Calculated properties

Task: estimate the r2SCAN+rVV10 result for Ga₂SeTe₂ quintuple layer of α-In₂Se₃ type (Te-Ga-Se-Ga-Te from the top) (in a form that is polar, but stacked as AbBaC, on the polar form's lattice) (remark: not checked against measurements; the gap closes away from the polar form, so it's sensitive to the k-mesh; the polar form has no barrier to reversal).
Answer: relative energy with respect to the polar structure 20.40 meV per 5-atom cell

Task: estimate the r2SCAN+rVV10 result for an α-In₂Se₃-type monolayer of GaInSe₂Te with Se-Ga-Te-In-Se stacking from the bottom (the polar form is the one with its fourfold metal below, in a form that is polar, but stacked as AbBaC, on the polar form's lattice) (remark: not checked against measurements; rough, as the gap is nearly or fully closed; the gap closes away from the polar form, so it's sensitive to the k-mesh).
Answer: relative energy with respect to the polar structure -3.52 meV per 5-atom cell

Q: What does LDA give for In₂SeTe₂ quintuple layer of α-In₂Se₃ type (Te-In-Se-In-Te from the top) (in a form with sixfold metals and the middle anion centred (AbCaB), on its own relaxed lattice) (remark: not checked against measurements; the gap closes away from the polar form, so it's sensitive to the k-mesh)?
A: The relative energy with respect to the polar structure is 158.96 meV per 5-atom cell.

Q: What does PBEsol give for α-In₂Se₃-type monolayer GaInS₃ (S-Ga-S-In-S, bottom to top) (the polar form is the one with its fourfold metal below, in a form with sixfold metals and the middle anion centred (AbCaB), on its own relaxed lattice) (remark: not checked against measurements)?
A: The relative energy with respect to the polar structure is 360.73 meV per 5-atom cell.